Q: What does PBE give for YOBr (P4/nmm)?
A: The ΔHf is -2.93 eV per atom.

Task: estimate the r²SCAN+rVV10 result for TiFe2C (P4/nmm).
Answer: mean atomic volume 11.2 Å3/atom